When indium cobalt fluoride (InCoF6) (R-3, no. 148) is calculated with PBEsol, the energy of formation is -2.1 eV per atom.

When CsBaP (P4/nmm) is calculated with PBEsol, the hole mass (harmonic mean over directions) is 0.968 m_e, the shear modulus (Hill average) is 5.49 GPa, the Young's modulus (Hill average) is 14.79 GPa, the elastic constant C11 is 28.34 GPa and the elastic constant C12 is 4.47 GPa.

We ran PBEsol on cesium potassium zinc phosphide (Cs2K2ZnP2) (R-3m, no. 166) (under biaxial strain of -0.75% in the (11-20) plane) (remark: without LO-TO splitting) and found that its top optical phonon is 414 cm⁻¹.

We ran HSE03 on lanthanum manganese iron silicide (LaMnFeSi2) (I-4m2, no. 119) and found that its calculated band gap is 0.0 eV.

We ran HSE06 on AlB2N3 (I-4m2, no. 119) (under biaxial strain of +0.75% in the (110) plane) and found that its calculated smallest direct gap is 5.021 eV.

When TaGeSi (I4mm, no. 107) is calculated with TPSS, the energy of formation is -0.3 eV per atom.

We ran r2SCAN+SOC on cesium potassium ruthenium hydride (Cs2KRuH6) (Fm-3m, no. 225) and found that its density of states within about 0.2 eV of the Fermi level is 0.731 states/eV per atom, its largest spin moment on one atom is 0.948 μB and its largest orbital moment on one atom, in size is 0.336 μB.

When intermetallic TiPt6Pd (P4/mmm, no. 123) (pressurized to 10 GPa) is calculated with PET-OMAD-S (machine-learned potential) (remark: without LO-TO splitting), the top optical phonon is 226 cm⁻¹.

We ran r2SCAN+rVV10 on indium zirconium hydride (In2ZrH6) (P-3m1, no. 164) and found that its energy of formation is 0.2 eV per atom.

We ran r2SCAN on Cu2ZnSnS4 (I-42m) (+1.5% uniaxial strain along [100]) and found that its lattice constant c is 10.80 Å, its density is 4.588 g/cm³, its mean distance to the nearest neighbour is 2.322 Å, its shortest distance from S to its first shell of neighbours is 2.298 Å, its longest distance from S to its first shell of neighbours is 2.442 Å and its mean transverse strain is -0.580 %. As measured, unstrained Cu2ZnSnS4 (kesterite, I-42m) has a = 5.427, c = 10.848 Å (powder, X-ray diffraction) and a density of 4.567 g/cm³ (powder, X-ray density, X-ray diffraction).

We ran PBEsol on ordered TaSi1.5Ge0.5C2 (I-4m2, no. 119) and found that its bulk modulus is 166 GPa.

When intermetallic Nb3IrPt2 (P4/mmm, no. 123) is calculated with PBEsol, the bulk modulus is 263 GPa.

We ran r2SCAN+D3(BJ) on hafnium tin selenide (HfSn2Se6) (R-3, no. 148) (pressurized to 2 GPa) and found that its volume is 25 Å³ per atom.

When CdPbSSe (P3m1, no. 156) is calculated with r2SCAN, the density is 5.682 g/cm³, the mean distance to the nearest neighbour is 2.699 Å, the lattice constant a is 4.283 Å, the lattice constant c is 23.77 Å and the mean distance from the Pb site to its 4 nearest neighbours is 2.920 Å.

We ran r2SCAN on In6N4PAs (P3m1) and found that its energy of formation is 0.0 eV per atom.

When Na3InI2Cl4 (P-1, no. 2) ((001) plane strained biaxially by +3%, remaining dimensions unchanged) is calculated with HSE06, the mean distance to the nearest neighbour is 2.732 Å, the shortest distance from Cl to its first shell of neighbours is 2.579 Å and the longest distance from Cl to its first shell of neighbours is 3.189 Å.